First-principles data

HSE06 gives the barium palladium phosphide BaPd₂P₂ (P4/mmm) a density of states within about 0.2 eV of the Fermi energy of 0.162 states/eV per atom.
HISS predicts that VNi intermetallic (Cmmm) (remark: doubtful: it relaxed to a cell whose proportions differ from the given one's by over 8%) has a density of states within about 0.2 eV of the Fermi energy of 0.480 states/eV per atom and an avg. Fermi velocity vF of 4.330 10⁵ m/s.
r2SCAN+SOC predicts that GeNb₃C₃Sn (Pmm2) (+1.5% biaxial strain in the (001) plane) has a density of states within about 0.2 eV of the Fermi energy of 0.466 states/eV per atom.
LDA gives Ag₄NiZn₃ intermetallic (P4/mmm) a density of states within about 0.2 eV of the Fermi energy of 0.405 states/eV per atom.
PBEsol gives Rh4Ni (I4/m) a density of states within about 0.2 eV of the Fermi energy of 1.494 states/eV per atom, a VRH shear modulus G of 148.3 GPa, a Young's modulus (Voigt–Reuss–Hill average) of 378.6 GPa, an elastic stiffness coefficient c11 of 449.1 GPa, an elastic stiffness coefficient c12 of 185.5 GPa and an elastic stiffness coefficient c13 of 214.0 GPa.
LAK gives the scandium sulfide Sc₂S (P3̄m1) a density of states within about 0.2 eV of the Fermi energy of 1.080 states/eV per atom and an avg. Fermi velocity vF of 2.500 10⁵ m/s.
r²SCAN predicts that Mg6PtAg (I4/mmm) has a density of states within about 0.2 eV of the Fermi energy of 0.263 states/eV per atom.
AM05 predicts that the cadmium scandium sulfide CdScS₂ (R3̄m) (on the lattice of MgScS2) has a density of states within about 0.2 eV of the Fermi energy of 0.592 states/eV per atom and an avg. Fermi velocity vF of 2.978 10⁵ m/s.
WC predicts that ordered Hf₀.₅Ti₀.₅Nb₄ (Cmmm) has a density of states within about 0.2 eV of the Fermi energy of 1.534 states/eV per atom.
r2SCAN+SOC predicts that the molybdenum aluminum carbide Mo₂AlC (R3̄m) has a density of states within about 0.2 eV of the Fermi energy of 1.038 states/eV per atom and an avg. Fermi velocity vF of 3.060 10⁵ m/s.
r²SCAN predicts that NiCuIn4 (P4/mmm) (at 3 GPa) has a density of states within about 0.2 eV of the Fermi energy of 0.327 states/eV per atom.
PBEsol predicts that D03-ordered Fe₃Al has a density of states within about 0.2 eV of the Fermi energy of 0.896 states/eV per atom, an avg. Fermi velocity vF of 2.370 10⁵ m/s, a degree of spin polarisation around EF of -31.17 % and a max. atomic spin moment ms of 2.346 μ_B. Experiment gives it an ordered moment of 2.14 μB (for Fe, Fe I site).
r²SCAN predicts that MgC2 (P6/mmm) (on the lattice of MgB2) has a density of states within about 0.2 eV of the Fermi energy of 0.410 states/eV per atom, an avg. Fermi velocity vF of 7.709 10⁵ m/s, a Drude plasma energy ħω_p averaged over directions of 8.927 eV, a Drude ħω_p (ab-plane component) of 10.39 eV, a Drude ħω_p (c-axis component) of 4.809 eV and a directionally averaged resistivity–mean free path product of 5.471 10⁻¹⁶ Ω m².
PBEsol predicts that half-Heusler ErPtBi has a density of states within about 0.2 eV of the Fermi energy of 2.764 states/eV per atom, an avg. Fermi velocity vF of 0.713 10⁵ m/s, a degree of spin polarisation around EF of -90.45 % and a max. atomic spin moment ms of 2.603 μ_B.
MS-B86bl gives the yttrium zirconium nitride Y₂ZrN₃ (P3̄m1) a density of states within about 0.2 eV of the Fermi energy of 0.185 states/eV per atom.
LDA predicts that HfMo₃C₂N₂ (P3̄m1) (on the lattice of NbMo3C2N2) has a density of states within about 0.2 eV of the Fermi energy of 0.235 states/eV per atom.
PBEsol+SOC predicts that corundum V₂O₃ (R3̄c) (-3% biaxial strain in the (10-10) plane, other dimensions held) has a density of states within about 0.2 eV of the Fermi energy of 0.395 states/eV per atom, a max. atomic spin moment ms of 0.952 μ_B and a maximum magnitude of the site-projected orbital moment of 0.010 μ_B. Experimentally, unstrained V2O3 (R-3c) has an ordered moment of 1.2 μB (for V).
HSEsol gives VRh₃ intermetallic (P6₃/mmc) a density of states within about 0.2 eV of the Fermi energy of 0.473 states/eV per atom.
HSE06 predicts that the vanadium silicide VSi (Pnma) (on the lattice of TiSi) has a density of states within about 0.2 eV of the Fermi energy of 0.587 states/eV per atom.
TM predicts that the yttrium gold germanide YAu₂Ge₂ (I4/mmm) has a density of states within about 0.2 eV of the Fermi energy of 0.244 states/eV per atom.
r²SCAN predicts that Nb₂MoRu intermetallic (P4/mmm) has a density of states within about 0.2 eV of the Fermi energy of 0.374 states/eV per atom, an avg. Fermi velocity vF of 6.308 10⁵ m/s, a VRH shear modulus G of 106.3 GPa, a Young's modulus (Voigt–Reuss–Hill average) of 278.0 GPa, an elastic stiffness coefficient c11 of 372.0 GPa and an elastic stiffness coefficient c12 of 207.2 GPa.
HSE06 predicts that Ti2TaAl3 (P-3m1) has a density of states within about 0.2 eV of the Fermi energy of 0.456 states/eV per atom.
OFR2 predicts that tetragonal MoGe₂ (-1.6% uniaxial strain along [001]) has a density of states within about 0.2 eV of the Fermi energy of 0.162 states/eV per atom, an avg. Fermi velocity vF of 4.022 10⁵ m/s, a strain energy Es of 3.966 meV per atom and a uniaxial normal stress (compression negative) of -5.734 GPa.
HSEsol gives MnCo intermetallic (Pmma) a density of states within about 0.2 eV of the Fermi energy of 0.416 states/eV per atom and an avg. Fermi velocity vF of 5.838 10⁵ m/s.
HSE06 predicts that CoPt₃Ni₄ intermetallic (P4/mmm) (remark: doubtful: it relaxed to a cell whose proportions differ from the given one's by over 8%) has a density of states within about 0.2 eV of the Fermi energy of 0.384 states/eV per atom, a degree of spin polarisation around EF of -46.33 % and a max. atomic spin moment ms of 2.105 μ_B.
PBEsol predicts that MgNbNi₂ intermetallic (P4/mmm) (remark: doubtful) has a density of states within about 0.2 eV of the Fermi energy of 0.613 states/eV per atom and an avg. Fermi velocity vF of 3.785 10⁵ m/s.
HSE06 predicts that the titanium tungsten germanide TiWGe (P6̄2m) has a density of states within about 0.2 eV of the Fermi energy of 0.495 states/eV per atom.
LDA gives Lu2SiSe (R-3m) a density of states within about 0.2 eV of the Fermi energy of 0.231 states/eV per atom and an avg. Fermi velocity vF of 5.099 10⁵ m/s.
mBEEF predicts that TiCoAl2 (P4/mmm) has a density of states within about 0.2 eV of the Fermi energy of 0.585 states/eV per atom, an avg. Fermi velocity vF of 3.959 10⁵ m/s, a degree of spin polarisation around EF of -10.08 % and a max. atomic spin moment ms of 1.614 μ_B.
WC predicts that Ag₂Zn intermetallic (I4/mmm) has a density of states within about 0.2 eV of the Fermi energy of 0.284 states/eV per atom and an avg. Fermi velocity vF of 11.46 10⁵ m/s.
r2SCAN+SOC predicts that ScAu4Sn (P6/mmm) has a density of states within about 0.2 eV of the Fermi energy of 0.387 states/eV per atom.
PBEsol gives BaCdIn3 (I-4m2) a density of states within about 0.2 eV of the Fermi energy of 0.328 states/eV per atom, a VRH shear modulus G of 21.15 GPa, a Young's modulus (Voigt–Reuss–Hill average) of 54.42 GPa, an elastic stiffness coefficient c11 of 65.10 GPa, an elastic stiffness coefficient c12 of 24.62 GPa and an elastic stiffness coefficient c13 of 32.64 GPa.